Relaxed structures from a DFT study of CH2CH2OH adsorbed on Ru(0001) precovered with 1.3 dmbd per nm²

They can include metastable forms and reference structures, such as a clean host or a free molecule. Learned potentials proposed many of the starting structures, and made any amorphous part.

A slab (C14H25ORu100), relaxed in rev-vdW-DF2 with the first 50 atoms held:
140
Lattice="13.5531 0 0 -6.7765 11.7373 0 0 0 25" pbc="T T F"
Ru 0 1.565 6
Ru 2.711 1.565 6
Ru 5.421 1.565 6
Ru 8.132 1.565 6
Ru 10.842 1.565 6
Ru -1.355 3.912 6
Ru 1.355 3.912 6
Ru 4.066 3.912 6
Ru 6.777 3.912 6
Ru 9.487 3.912 6
Ru -2.711 6.26 6
Ru 0 6.26 6
Ru 2.711 6.26 6
Ru 5.421 6.26 6
Ru 8.132 6.26 6
Ru -4.066 8.607 6
Ru -1.355 8.607 6
Ru 1.355 8.607 6
Ru 4.066 8.607 6
Ru 6.776 8.607 6
Ru -5.421 10.955 6
Ru -2.711 10.955 6
Ru 0 10.955 6
Ru 2.711 10.955 6
Ru 5.421 10.955 6
Ru 1.355 0.782 8.138
Ru 4.066 0.782 8.138
Ru 6.777 0.782 8.138
Ru 9.487 0.782 8.138
Ru 12.198 0.782 8.138
Ru 0 3.13 8.138
Ru 2.711 3.13 8.138
Ru 5.421 3.13 8.138
Ru 8.132 3.13 8.138
Ru 10.843 3.13 8.138
Ru -1.355 5.477 8.138
Ru 1.355 5.477 8.138
Ru 4.066 5.477 8.138
Ru 6.777 5.477 8.138
Ru 9.487 5.477 8.138
Ru -2.711 7.825 8.138
Ru 0 7.825 8.138
Ru 2.711 7.825 8.138
Ru 5.421 7.825 8.138
Ru 8.132 7.825 8.138
Ru -4.066 10.172 8.138
Ru -1.355 10.172 8.138
Ru 1.355 10.172 8.138
Ru 4.066 10.172 8.138
Ru 6.777 10.172 8.138
Ru 6.775 3.911 10.229
Ru -0.006 1.561 10.267
Ru 2.708 1.564 10.277
Ru 5.419 1.553 10.27
Ru 8.124 1.565 10.282
Ru 10.855 1.556 10.285
Ru -1.362 3.918 10.268
Ru 1.362 3.926 10.27
Ru 4.062 3.92 10.29
Ru 9.488 3.913 10.284
Ru -2.707 6.26 10.279
Ru -0.005 6.265 10.27
Ru 2.707 6.264 10.253
Ru 5.43 6.251 10.28
Ru 8.127 6.262 10.271
Ru -4.067 8.606 10.283
Ru -1.356 8.609 10.27
Ru 1.354 8.603 10.29
Ru 4.061 8.613 10.268
Ru 6.788 8.608 10.282
Ru -5.427 10.961 10.273
Ru -2.715 10.961 10.268
Ru 0.006 10.956 10.273
Ru 2.712 10.958 10.267
Ru 5.426 10.956 10.26
Ru 4.086 0.762 12.325
Ru 9.497 0.804 12.321
Ru 2.707 3.148 12.349
Ru 5.402 3.101 12.335
Ru 8.169 3.137 12.342
Ru 0.019 3.186 12.338
Ru 10.818 3.152 12.324
Ru -1.353 5.484 12.339
Ru 1.34 5.511 12.331
Ru 9.522 5.491 12.337
Ru -2.714 7.83 12.344
Ru -0.015 7.794 12.332
Ru 2.702 7.832 12.338
Ru 8.164 7.837 12.335
Ru 5.407 7.864 12.345
Ru 6.78 10.139 12.332
Ru -4.05 10.15 12.334
Ru -1.394 10.163 12.322
Ru 4.054 10.187 12.311
Ru 6.775 0.743 12.395
Ru 1.356 0.803 12.411
Ru 12.173 0.783 12.44
Ru 6.806 5.46 12.435
Ru 1.365 10.162 12.357
Ru 4.08 5.495 12.459
C 1.21 2.278 14.125
C 6.605 3.988 14.084
H 5.735 3.233 14.213
C 4.33 6.931 14.154
H 0.328 2.975 14.317
H 5.182 7.704 14.255
H 2.113 2.77 14.547
C 6.226 5.335 14.501
C 4.739 5.584 14.523
C 13.224 0.335 14.629
C 6.914 0.587 14.553
C 1.027 0.888 14.553
C 12.037 1.132 14.604
H 7.509 3.545 14.556
O 1.24 10.174 14.593
H 3.436 7.345 14.655
H 6.97 9.924 14.671
H 12.096 2.202 14.824
H 1.092 9.218 14.757
H -0.838 10.406 14.83
H 6.038 1.132 14.946
H 7.819 1.11 14.914
H 11.137 0.659 15.009
H 5.276 10.316 15.113
C 0.1 10.931 15.116
H 3.087 0.724 15.174
C 6.314 10.669 15.177
H -4.572 10.929 15.27
C 2.109 0.278 15.417
H 8.141 5.808 15.402
H 4.08 3.766 15.525
H 2.854 5.059 15.459
C 7.076 6.049 15.532
H 6.975 7.143 15.454
C 3.93 4.855 15.576
H 6.619 10.66 16.241
H 0.193 10.91 16.219
H 1.901 0.464 16.489
H 4.235 5.186 16.588
H 6.772 5.752 16.554

A slab (C14H25ORu100), relaxed in rev-vdW-DF2 with the first 50 atoms held:
140
Lattice="13.5531 0 0 -6.7765 11.7373 0 0 0 25" pbc="T T F"
Ru 0 1.565 6
Ru 2.711 1.565 6
Ru 5.421 1.565 6
Ru 8.132 1.565 6
Ru 10.842 1.565 6
Ru -1.355 3.912 6
Ru 1.355 3.912 6
Ru 4.066 3.912 6
Ru 6.777 3.912 6
Ru 9.487 3.912 6
Ru -2.711 6.26 6
Ru 0 6.26 6
Ru 2.711 6.26 6
Ru 5.421 6.26 6
Ru 8.132 6.26 6
Ru -4.066 8.607 6
Ru -1.355 8.607 6
Ru 1.355 8.607 6
Ru 4.066 8.607 6
Ru 6.776 8.607 6
Ru -5.421 10.955 6
Ru -2.711 10.955 6
Ru 0 10.955 6
Ru 2.711 10.955 6
Ru 5.421 10.955 6
Ru 1.355 0.782 8.138
Ru 4.066 0.782 8.138
Ru 6.777 0.782 8.138
Ru 9.487 0.782 8.138
Ru 12.198 0.782 8.138
Ru 0 3.13 8.138
Ru 2.711 3.13 8.138
Ru 5.421 3.13 8.138
Ru 8.132 3.13 8.138
Ru 10.843 3.13 8.138
Ru -1.355 5.477 8.138
Ru 1.355 5.477 8.138
Ru 4.066 5.477 8.138
Ru 6.777 5.477 8.138
Ru 9.487 5.477 8.138
Ru -2.711 7.825 8.138
Ru 0 7.825 8.138
Ru 2.711 7.825 8.138
Ru 5.421 7.825 8.138
Ru 8.132 7.825 8.138
Ru -4.066 10.172 8.138
Ru -1.355 10.172 8.138
Ru 1.355 10.172 8.138
Ru 4.066 10.172 8.138
Ru 6.777 10.172 8.138
Ru 0.004 1.565 10.237
Ru 6.775 8.607 10.24
Ru 2.708 1.556 10.269
Ru 5.423 1.566 10.275
Ru 8.133 1.569 10.267
Ru 10.84 1.572 10.279
Ru -1.341 3.905 10.281
Ru 1.347 3.911 10.275
Ru 4.065 3.91 10.277
Ru 6.774 3.911 10.276
Ru 9.479 3.917 10.258
Ru -2.716 6.249 10.27
Ru 0.011 6.262 10.264
Ru 2.71 6.256 10.268
Ru 5.42 6.262 10.269
Ru 8.135 6.264 10.287
Ru -4.078 8.604 10.28
Ru -1.348 8.611 10.271
Ru 1.362 8.604 10.281
Ru 4.062 8.602 10.273
Ru -5.412 10.955 10.287
Ru -2.704 10.955 10.252
Ru -0.005 10.963 10.286
Ru 2.703 10.955 10.278
Ru 5.406 10.956 10.277
Ru 1.39 0.797 12.343
Ru 4.06 0.807 12.33
Ru 6.779 0.809 12.336
Ru 9.47 0.795 12.332
Ru 12.17 0.754 12.343
Ru 2.74 3.136 12.33
Ru 5.421 3.127 12.343
Ru 8.111 3.116 12.337
Ru 6.771 5.442 12.333
Ru -1.353 5.511 12.348
Ru 1.37 5.469 12.328
Ru 4.07 5.459 12.328
Ru 9.464 5.463 12.337
Ru -2.669 7.835 12.344
Ru 0.009 7.796 12.318
Ru 5.423 7.797 12.341
Ru -1.353 10.196 12.332
Ru 4.055 10.2 12.317
Ru 6.764 10.171 12.331
Ru 0.028 3.105 12.449
Ru 10.854 3.151 12.443
Ru 2.705 7.824 12.39
Ru 8.107 7.807 12.45
Ru 1.349 10.177 12.359
Ru -4.054 10.156 12.451
C -0.185 1.663 14.117
C -2.486 4.587 14.14
C 6.955 8.712 14.102
C -2.911 9.241 14.139
H 12.523 0.884 14.239
H 6.71 9.841 14.219
H -1.643 5.366 14.26
H -2.661 8.118 14.254
C -0.589 3.005 14.515
C 11.477 3.242 14.515
C 2.548 7.921 14.547
C 8.317 8.39 14.518
C -4.283 9.559 14.519
H 0.731 1.248 14.585
H 10.156 4.991 14.621
H 6.127 8.143 14.579
H -2.101 9.813 14.631
O 1.366 10.031 14.582
H 1.668 7.347 14.888
H 3.441 7.397 14.928
H 3.44 9.872 14.882
H 1.403 10.97 14.859
C 2.515 9.308 15.132
H 9.575 2.715 15.414
H 1.313 3.51 15.426
H 7.837 6.479 15.431
H -3.832 11.488 15.412
H 10.776 1.406 15.454
C 10.646 2.496 15.54
C 0.245 3.744 15.543
H 0.133 4.835 15.452
H -4.004 6.949 15.584
C 8.516 7.331 15.583
C -4.5 10.628 15.571
H -5.538 10.995 15.568
H 2.385 9.31 16.232
H 10.947 2.795 16.563
H -0.067 3.455 16.566
H 8.322 7.758 16.586
H -4.299 10.216 16.579

A slab (C14H25ORu100), relaxed in rev-vdW-DF2 with the first 50 atoms held:
140
Lattice="13.5531 0 0 -6.7765 11.7373 0 0 0 25" pbc="T T F"
Ru 0 1.565 6
Ru 2.711 1.565 6
Ru 5.421 1.565 6
Ru 8.132 1.565 6
Ru 10.842 1.565 6
Ru -1.355 3.912 6
Ru 1.355 3.912 6
Ru 4.066 3.912 6
Ru 6.777 3.912 6
Ru 9.487 3.912 6
Ru -2.711 6.26 6
Ru 0 6.26 6
Ru 2.711 6.26 6
Ru 5.421 6.26 6
Ru 8.132 6.26 6
Ru -4.066 8.607 6
Ru -1.355 8.607 6
Ru 1.355 8.607 6
Ru 4.066 8.607 6
Ru 6.776 8.607 6
Ru -5.421 10.955 6
Ru -2.711 10.955 6
Ru 0 10.955 6
Ru 2.711 10.955 6
Ru 5.421 10.955 6
Ru 1.355 0.782 8.138
Ru 4.066 0.782 8.138
Ru 6.777 0.782 8.138
Ru 9.487 0.782 8.138
Ru 12.198 0.782 8.138
Ru 0 3.13 8.138
Ru 2.711 3.13 8.138
Ru 5.421 3.13 8.138
Ru 8.132 3.13 8.138
Ru 10.843 3.13 8.138
Ru -1.355 5.477 8.138
Ru 1.355 5.477 8.138
Ru 4.066 5.477 8.138
Ru 6.777 5.477 8.138
Ru 9.487 5.477 8.138
Ru -2.711 7.825 8.138
Ru 0 7.825 8.138
Ru 2.711 7.825 8.138
Ru 5.421 7.825 8.138
Ru 8.132 7.825 8.138
Ru -4.066 10.172 8.138
Ru -1.355 10.172 8.138
Ru 1.355 10.172 8.138
Ru 4.066 10.172 8.138
Ru 6.777 10.172 8.138
Ru 10.845 1.564 10.243
Ru 1.368 3.917 10.245
Ru 6.775 3.911 10.232
Ru 0.001 1.572 10.283
Ru 2.7 1.571 10.278
Ru 5.419 1.554 10.269
Ru 8.127 1.566 10.274
Ru -1.366 3.903 10.277
Ru 4.064 3.923 10.285
Ru 9.496 3.914 10.277
Ru -2.721 6.263 10.274
Ru -0.003 6.267 10.274
Ru 2.709 6.264 10.265
Ru 5.431 6.253 10.28
Ru 8.126 6.26 10.28
Ru -4.066 8.607 10.284
Ru -1.36 8.613 10.266
Ru 1.356 8.605 10.288
Ru 4.059 8.611 10.271
Ru 6.791 8.614 10.274
Ru 5.429 10.943 10.266
Ru -5.424 10.958 10.279
Ru -2.711 10.958 10.272
Ru 0 10.957 10.271
Ru 2.712 10.961 10.276
Ru 12.216 0.746 12.349
Ru 1.385 0.778 12.341
Ru 4.038 0.791 12.327
Ru 9.492 0.802 12.325
Ru 2.711 3.108 12.331
Ru 5.395 3.108 12.332
Ru 8.14 3.146 12.329
Ru 1.359 5.487 12.332
Ru 9.494 5.508 12.332
Ru -2.715 7.831 12.341
Ru -0.009 7.843 12.323
Ru 2.686 7.825 12.342
Ru 8.159 7.838 12.34
Ru -4.075 10.174 12.344
Ru -1.386 10.153 12.325
Ru 4.076 10.171 12.316
Ru 6.782 10.178 12.336
Ru 6.77 0.75 12.387
Ru 0.001 3.159 12.439
Ru -1.347 5.524 12.35
Ru 6.807 5.456 12.442
Ru 5.415 7.872 12.351
Ru 1.369 10.172 12.351
Ru 10.823 3.112 12.463
Ru 4.089 5.503 12.454
C 11.072 1.66 14.123
C 6.587 3.989 14.098
C -0.21 4.609 14.135
H 11.927 0.888 14.241
H 5.718 3.24 14.226
C 4.331 6.944 14.156
H -1.063 5.375 14.262
H 5.178 7.721 14.265
C 6.796 0.589 14.55
C 11.471 3.005 14.519
C -0.596 3.253 14.508
C 6.218 5.341 14.506
C 4.734 5.596 14.522
H 10.173 1.227 14.608
H 7.487 3.54 14.568
H 0.69 5.034 14.62
H 3.432 7.356 14.65
O 1.263 10.25 14.587
H 1.196 9.292 14.784
H -0.827 10.348 14.808
H 5.86 1.052 14.906
H 7.636 1.184 14.952
C 0.073 10.93 15.104
H 0.129 1.422 15.443
H 1.319 2.736 15.384
H 3.993 3.759 15.439
H 8.135 5.819 15.399
C 0.251 2.513 15.523
H 9.592 3.454 15.502
H 10.721 4.825 15.458
H 2.849 5.117 15.477
C 7.07 6.058 15.533
H 6.966 7.151 15.458
C 10.654 3.732 15.568
C 3.913 4.851 15.555
H 0.156 10.907 16.209
H -0.036 2.813 16.55
H 11.014 3.469 16.582
H 4.257 5.111 16.575
H 6.77 5.757 16.556

A slab (C14H25ORu100), relaxed in rev-vdW-DF2 with the first 50 atoms held:
140
Lattice="13.5531 0 0 -6.7765 11.7373 0 0 0 25" pbc="T T F"
Ru 0 1.565 6
Ru 2.711 1.565 6
Ru 5.421 1.565 6
Ru 8.132 1.565 6
Ru 10.842 1.565 6
Ru -1.355 3.912 6
Ru 1.355 3.912 6
Ru 4.066 3.912 6
Ru 6.777 3.912 6
Ru 9.487 3.912 6
Ru -2.711 6.26 6
Ru 0 6.26 6
Ru 2.711 6.26 6
Ru 5.421 6.26 6
Ru 8.132 6.26 6
Ru -4.066 8.607 6
Ru -1.355 8.607 6
Ru 1.355 8.607 6
Ru 4.066 8.607 6
Ru 6.776 8.607 6
Ru -5.421 10.955 6
Ru -2.711 10.955 6
Ru 0 10.955 6
Ru 2.711 10.955 6
Ru 5.421 10.955 6
Ru 1.355 0.782 8.138
Ru 4.066 0.782 8.138
Ru 6.777 0.782 8.138
Ru 9.487 0.782 8.138
Ru 12.198 0.782 8.138
Ru 0 3.13 8.138
Ru 2.711 3.13 8.138
Ru 5.421 3.13 8.138
Ru 8.132 3.13 8.138
Ru 10.843 3.13 8.138
Ru -1.355 5.477 8.138
Ru 1.355 5.477 8.138
Ru 4.066 5.477 8.138
Ru 6.777 5.477 8.138
Ru 9.487 5.477 8.138
Ru -2.711 7.825 8.138
Ru 0 7.825 8.138
Ru 2.711 7.825 8.138
Ru 5.421 7.825 8.138
Ru 8.132 7.825 8.138
Ru -4.066 10.172 8.138
Ru -1.355 10.172 8.138
Ru 1.355 10.172 8.138
Ru 4.066 10.172 8.138
Ru 6.777 10.172 8.138
Ru 6.775 8.608 10.239
Ru 0 1.569 10.263
Ru 2.707 1.558 10.264
Ru 5.421 1.565 10.274
Ru 8.132 1.569 10.263
Ru 10.844 1.571 10.268
Ru -1.344 3.906 10.273
Ru 1.346 3.901 10.283
Ru 4.065 3.91 10.278
Ru 6.775 3.913 10.277
Ru 9.486 3.913 10.278
Ru -2.716 6.256 10.267
Ru 0.008 6.263 10.26
Ru 2.71 6.256 10.269
Ru 5.419 6.261 10.269
Ru 8.134 6.266 10.287
Ru -4.081 8.604 10.278
Ru -1.348 8.613 10.272
Ru 1.364 8.602 10.279
Ru 4.064 8.602 10.27
Ru -5.413 10.954 10.283
Ru -2.704 10.956 10.254
Ru -0.005 10.964 10.286
Ru 2.702 10.958 10.28
Ru 5.413 10.965 10.286
Ru 1.387 0.787 12.327
Ru 4.058 0.811 12.334
Ru 6.779 0.809 12.336
Ru 9.476 0.786 12.328
Ru 12.192 0.753 12.325
Ru 2.737 3.12 12.331
Ru 5.422 3.128 12.343
Ru 8.097 3.116 12.334
Ru 6.769 5.444 12.336
Ru -1.363 5.522 12.335
Ru 1.377 5.472 12.319
Ru 4.074 5.461 12.328
Ru 9.471 5.47 12.345
Ru -2.668 7.841 12.345
Ru 0.01 7.795 12.316
Ru 5.425 7.8 12.341
Ru -1.353 10.195 12.332
Ru 4.052 10.202 12.315
Ru 6.765 10.201 12.342
Ru 10.846 3.142 12.412
Ru 2.707 7.828 12.393
Ru 8.106 7.81 12.448
Ru 1.347 10.177 12.358
Ru 0.035 3.123 12.452
Ru -4.056 10.163 12.456
C -2.571 4.622 14.112
C 6.953 8.732 14.097
C -2.91 9.236 14.137
H 6.72 9.862 14.226
H -1.706 5.341 14.303
H -2.662 8.11 14.25
H 10.062 5.092 14.523
C 2.551 7.928 14.55
C 8.312 8.393 14.515
C -4.279 9.556 14.523
C -0.98 2.728 14.637
C 11.2 3.244 14.554
C 0.188 3.551 14.606
H 6.121 8.166 14.571
H -2.098 9.804 14.631
O 1.35 10.025 14.583
H 12.088 0.579 14.743
H 0.107 4.625 14.802
H 1.676 7.348 14.894
H 3.449 7.411 14.928
H 3.427 9.886 14.879
H 1.376 10.967 14.854
H 1.1 3.108 15.015
H 0.228 1.01 15.123
C 2.508 9.314 15.134
C 12.74 1.343 15.217
H 9.15 3.039 15.205
H 10.076 1.532 15.308
C 10.142 2.623 15.44
H 7.819 6.485 15.427
H -3.828 11.482 15.42
H 9.527 6.959 15.611
C 8.494 7.339 15.588
C -4.484 10.614 15.586
H -5.523 10.971 15.604
H 2.378 9.316 16.234
H 12.474 1.358 16.292
H 10.363 2.828 16.506
H 8.281 7.769 16.585
H -4.258 10.195 16.586
